DFT results

Formula & Theory & K$_{HSE06}$ [GPa] & HSE06 shear modulus G [GPa] & Elastic modulus E at the HSE06 level [GPa] & Debye-averaged speed of sound [km s⁻¹] & Modulus of rigidity for the most compliant shear plane and direction [GPa] \\
\hline
chalcopyrite copper aluminum ditelluride & HSE06+D3 & 61 & 26 & 69 & 2.461 & 16.3 \\